Computed values

According to PET-OMat-S (machine-learned potential), a neutral vacant Sc site (Va_Sc) (site 3 of 3) in triclinic Sc5SbTe5 [P-1, No. 2] (33-atom cell, chemical potentials of the pure elements) has an E_f of 1.40 eV.

At the PBEsol level, a (110) slab of tetragonal Al2CS [I-42d, No. 122] (8.9-Å-thick slab) shows a surface energy γ of 1.61 J m⁻².

According to r2SCAN+D3(BJ), Hf2TiSnS8 [C2/m] has a calculated bandgap energy of 0.70 eV.

At the LDA level, Pb substituting for Na in KNa2Au3As2 [R-3m] (1 in 8) (remark: doubtful: it includes the strain energy of another functional's geometry) shows a substitution energy E_sub of 1.41 eV.

According to r2SCAN, the (10-10) surface of TiTa2Mo6 [P-31m] (13.3 Å film) has a surface energy γ of 2.89 J m⁻².

According to r2SCAN+SOC, a Pd dopant on an Ag site (Pd_Ag) in hexagonal GaAgSc [P-6m2, No. 187] (dopant: Pd, 8.33%) has a mean density of states in a window of roughly ±0.4 eV centred on EF of 0.553 states/eV per atom.

According to HSE06, a W dopant on a Bi site (W_Bi) in hexagonal Bi2Ge3O9 [P63/m, No. 176] (sublattice concentration 1/4) has a lattice parameter along the a axis of 6.899 Å, a c-axis lattice parameter of 10.04 Å, a doped-site bond distance d_avg, averaged over the 3 nearest neighbours of 1.996 Å and a relative change in mean atomic volume of -4.112 %.

At the r2SCAN0 level, a neutral Br vacancy (site 1 of 4) in PBr5 [Pbcm] (48-atom cell) (remark: doubtful) shows a calculated max. energy gap near EF of 1.956 eV.

At the PET-OMat-S (machine-learned potential) level, tetragonal InZn12 [I4/mmm, No. 139] (remark: doubtful: it relaxed to a cell whose proportions differ from the given one's by over 8%) shows a second-order elastic constant C44 of 12.63 GPa and a Poisson's ratio (Voigt–Reuss–Hill average) of 0.417.

At the BEEF-vdW level, a (11-20) slab of trigonal MnSrTeO6 [P312, No. 149] (10.2-Å-thick slab) shows an electron affinity χ of 5.44 eV.

According to r2SCAN, a neutral Sn vacancy (site 2 of 3) in Ca2IrSn8 [P4/mmm] (33-atom cell) has a mean density of states in a window of roughly ±0.4 eV centred on EF of 0.407 states/eV per atom.

According to LDA, monoclinic Ag3ScAs2O7N [Cm, No. 8] (far configuration) (remark: doubtful) has a net spin magnetization integrated over the cell of 0.339 μB and a maximum local spin moment of 0.086 μB.

According to PBEsol, cubic Ca2NF [Fd-3m, No. 227] has a calculated bandgap energy of 1.94 eV.

At the PBEsol level, cubic ZnPtRhSc [F-43m, No. 216] shows a mean density of states in a window of roughly ±0.2 eV centred on EF of 0.457 states/eV per atom and an average Fermi velocity of 3.740 10⁵ m/s.

At the HSE06 level, Sr2SnS3 [C2/c] shows a V/N of 27.0 Å³ per atom.

At the r2SCAN+D3(BJ)-ATM level, a Cl dopant on a S site (Cl_S) in monoclinic ZnSc4S2 [P21/m, No. 11] (sublattice concentration 1/8) shows a mean density of states in a window of roughly ±0.4 eV centred on EF of 0.629 states/eV per atom.